DFT results

1. Sb2SSeTe in R3m, sheet, 2 layers: r2SCAN+D4 cleavage energy 0.33 J/m2
2. monoclinic hafnium zirconium sulfide (HfZrS₄) in C2/m, 2D slab, 1 layer thick: PBE+D3(BJ) cleavage energy 0.40 J/m2
3. orthorhombic tantalum iridium sulfide (TaIrS₄) in Pmn2₁, 2D slab, 1 layer thick: PBE+D3(BJ) cleavage energy 0.49 J/m2
4. orthorhombic SnGeSe₂ in Pmc2₁, 2D slab, 1 layer thick: rev-vdW-DF2 (remark: doubtful) cleavage energy 0.51 J/m2
5. monoclinic lithium gallium chloride (LiGaCl₄) in C2/m, 2D slab, 1 layer thick: PBE+D3(BJ) cleavage energy 0.20 J/m2
6. Janus SnSSe in P3m1, sheet, 2 layers: LDA cleavage energy 0.19 J/m2
7. monoclinic tungsten molybdenum selenide (WMoSe₄) in C2/m, 2D slab, 2-layer: r2SCAN+D3(BJ) cleavage energy 0.47 J/m2
8. hexagonal BN in P6̄m2, 2D slab, 1 layer thick: LDA cleavage energy 0.16 J/m2